Simulation summary

According to r2SCAN+rVV10, C$_2$H$_2$ adsorbed on the bare (111) facet of Cu (coverage 1.14 per nm², intact) (remark: this method missed its lab check) has an E$_{ads}$ (negative for stable adsorption) of -1.85 eV.
According to r2SCAN+rVV10, Ti(OiPr)4 adsorbed on a free monolayer of MoS2, with one top S in 16 missing (coverage 0.72 per nm², intact) (remark: not checked against measurements) has an E$_{ads}$ (negative for stable adsorption) of -1.07 eV.
At the rev-vdW-DF2//r2SCAN+rVV10 level, SiMe4 adsorbed on bare rutile TiO2(110) (coverage 0.87 per nm², intact) (remark: not checked against measurements; depends on the slab's thickness) shows an E$_{ads}$ (negative for stable adsorption) of -0.65 eV.
At the ωB97M-V//r2SCAN+rVV10 level, SF6 adsorbed on hydroxylated wurtzite ZnO(10-10), with 3.0 terminal OH, 3.0 bridging OH and 3.0 H2O per nm² (coverage 0.75 per nm², intact) (remark: not checked against measurements) shows an E$_{ads}$ (negative for stable adsorption) of -0.31 eV.
At the RPBE//rev-vdW-DF2 level, AlH$_2$I surface species on an Al$_3$Ta(110) slab with aluminum termination (remark: the same calculation in rev-vdW-DF2 missed its lab check) shows an adsorption energy (negative values indicate binding) of -1.72 eV and an E$_{form}$ (ref. Al(s), HI(g), H$_2$(g)) of -1.83 eV.
At the optB88-vdW//rev-vdW-DF2 level, SiHBr3 adsorbed on Si/Ti-terminated C54-TiSi2(131) (axes a < b < c) (remark: the same calculation in rev-vdW-DF2 missed its lab check; some starts fell apart, so it may be short-lived) shows an adsorption energy (negative values indicate binding) of -1.29 eV and a ΔE$_f$ (vs. HBr(g), SiH$_4$(g), H$_2$(g)) of -3.65 eV.
According to vdW-DF2, HCOOH adsorbed on bare Co(0001) (coverage 1.19 per nm², intact) (remark: the same calculation in r2SCAN+rVV10 missed its lab check) has an E$_{ads}$ (negative for stable adsorption) of -0.42 eV.
According to RPBE-D3//r2SCAN+rVV10, Ru(EtCp)2 adsorbed on fluorinated β-Ga2O3(010), with 2.9 terminal F and 8.7 bridging F per nm² (coverage 0.73 per nm², intact) (remark: not checked against measurements; the surface is metastable, as it has a lower form; a bond of the surface opens) has an E$_{ads}$ (negative for stable adsorption) of -1.55 eV.
According to HSE06-D3//r2SCAN+rVV10, RuO$_4$ adsorbate on Si(111) with a complete Si–CH$_3$ termination layer (coverage 0.87 per nm², intact) (remark: not checked against measurements; the program warned about an electronic state; the gap nearly closes, so it's sensitive to the cell and method; at best metastable, as a reacted form is lower in r2SCAN+rVV10) has an E$_{ads}$ (negative for stable adsorption) of -0.46 eV.
At the rev-vdW-DF2//r2SCAN+rVV10 level, AlMeCl2 adsorbed on fluorinated α-Al2O3(0001), with 15.3 bridging F per nm² (coverage 0.73 per nm², intact) (remark: not checked against measurements; counts from the monomer, though the vapour can be largely dimers) shows an E$_{ads}$ (negative for stable adsorption) of -0.34 eV.
At the HSE06-D3//r2SCAN+rVV10 level, pyrrole adsorbed on dried amorphous SiO2, with strained, exposed Si and 1.4 free OH per nm² (coverage 0.69 per nm², intact) (remark: the same calculation in r2SCAN+rVV10 missed its lab check; one small patch, and a learned potential made the glass; the surface is metastable, as it has a lower form) shows an E$_{ads}$ (negative for stable adsorption) of -0.88 eV.
According to r2SCAN+rVV10//rev-vdW-DF2, CH$_2$CHNCH$_2$ surface species on a NiSi$_2$(111) slab with silicon termination (remark: the same calculation in rev-vdW-DF2 missed its lab check) has an adsorption energy (negative values indicate binding) of -2.26 eV and a ΔE$_f$ (vs. CH$_4$(g), NH$_3$(g), H$_2$(g)) of 3.37 eV.